DFT results

Ga1 In1 S3 Te1 Zn1 (P1), electron carriers
functional: r2SCAN + SOC
absolute Seebeck coefficient S(T = 900 K) at doping level N = 1e+18 cm⁻³: -470 μV K⁻¹
absolute Seebeck coefficient S(T = 900 K) at doping level N = 1e+19 cm⁻³: -279 μV K⁻¹
absolute Seebeck coefficient S(T = 900 K) at doping level N = 1e+20 cm⁻³: -136 μV K⁻¹

Ca1 S2 Sn1 (P21/m), positive charge carriers (holes)
functional: HSE06 + SOC
absolute Seebeck coefficient S(T = 900 K) at doping level N = 1e+18 cm⁻³: 461 μV K⁻¹
absolute Seebeck coefficient S(T = 900 K) at doping level N = 1e+19 cm⁻³: 284 μV K⁻¹
absolute Seebeck coefficient S(T = 900 K) at doping level N = 1e+20 cm⁻³: 116 μV K⁻¹

half-Heusler ScPdSb, positive charge carriers (holes)
functional: HSE06 + SOC
absolute Seebeck coefficient S(T = 900 K) at doping level N = 1e+18 cm⁻³: 63 μV K⁻¹
absolute Seebeck coefficient S(T = 900 K) at doping level N = 1e+19 cm⁻³: 155 μV K⁻¹
absolute Seebeck coefficient S(T = 900 K) at doping level N = 1e+20 cm⁻³: 192 μV K⁻¹
absolute Seebeck coefficient S(T = 900 K) at doping level N = 1e+21 cm⁻³: 75 μV K⁻¹

C4H5ON2I (P-1), electron carriers
functional: r2SCAN + SOC
absolute Seebeck coefficient S(T = 900 K) at doping level N = 1e+18 cm⁻³: -761 μV K⁻¹
absolute Seebeck coefficient S(T = 900 K) at doping level N = 1e+19 cm⁻³: -563 μV K⁻¹
absolute Seebeck coefficient S(T = 900 K) at doping level N = 1e+20 cm⁻³: -364 μV K⁻¹
absolute Seebeck coefficient S(T = 900 K) at doping level N = 1e+21 cm⁻³: -166 μV K⁻¹